Task: estimate the r2SCAN-D4//ωB97X-D3(BJ) result for gaseous Rh(CO)(PH3)⁺ (singlet, cation of: carbonyl(phosphine)rhodium) (remark: a ground state's spin is unsure).
Answer: electronic energy of the triplet state with respect to the singlet state 0.38 eV

Task: estimate the PBE0-D3(BJ)//ωB97X-D3(BJ) result for gaseous HfI2 (name: hafnium diiodide).
Answer: electronic energy of the triplet state with respect to the singlet state 0.20 eV

Q: What does ωB97M-V//ωB97X-D3(BJ) give for gaseous MoCp2F⁺ (singlet, cation of: bis(cyclopentadienyl)fluoromolybdenum)?
A: The electronic energy of the triplet state with respect to the singlet state is 0.16 eV.

Task: estimate the B2GP-PLYP-D3(BJ)//ωB97X-D3(BJ) result for gaseous RhO2⁻ (singlet, anion of: rhodium dioxide).
Answer: electronic energy of the triplet state with respect to the singlet state 0.64 eV

Q: What does ωB97M-V//ωB97X-D3(BJ) give for gaseous Ir(Me-amd)2⁺ (singlet, cation of: bis(N,N'-dimethylacetamidinato)iridium) (remark: a ground state's spin is unsure)?
A: The electronic energy of the triplet state with respect to the singlet state is 0.07 eV.

Q: What does ωB97M-V//ωB97X-D3(BJ) give for gaseous MoCl(CO)4⁺ (singlet, cation of: tetracarbonylchloromolybdenum) (remark: a ground state's spin is unsure)?
A: The electronic energy of the triplet state with respect to the singlet state is -0.02 eV.

Q: What does B2GP-PLYP-D3(BJ)//ωB97X-D3(BJ) give for gaseous IrCl2(NH2) (name: amidodichloroiridium)?
A: The electronic energy of the triplet state with respect to the singlet state is 0.47 eV.

Q: What does ωB97M-V//ωB97X-D3(BJ) give for gaseous HfCpH (name: (cyclopentadienyl)hydridohafnium) (remark: a ground state's spin is unsure; spin-contaminated; a structure keeps a stray imaginary mode)?
A: The electronic energy of the triplet state with respect to the singlet state is 0.19 eV.

Task: estimate the r2SCAN-D4//ωB97X-D3(BJ) result for gaseous NClBr⁺ (singlet, cation of: bromochloronitrogen).
Answer: electronic energy of the triplet state with respect to the singlet state 0.29 eV

Task: estimate the ωB97M-V//ωB97X-D3(BJ) result for gaseous ReO2Cl (name: chlorodioxorhenium).
Answer: electronic energy of the triplet state with respect to the singlet state 0.40 eV

Q: What does PBE0-D3(BJ)//ωB97X-D3(BJ) give for gaseous HfCp(NH2) (name: amido(cyclopentadienyl)hafnium)?
A: The electronic energy of the triplet state with respect to the singlet state is 0.09 eV.

Q: What does B2GP-PLYP-D3(BJ)//ωB97X-D3(BJ) give for gaseous HfCpCl (name: chloro(cyclopentadienyl)hafnium) (remark: a ground state's spin is unsure)?
A: The electronic energy of the triplet state with respect to the singlet state is 0.11 eV.